Hf5Si3 (P6_3/mcm), neutral Hf vacancy / DFT-r2SCAN / total magnetic moment change ΔM upon vacancy formation 0.00 Bohr magnetons
CsNbB2O6 (Pmn21) / HSE06+D3 / computed bandgap energy 4.91 eV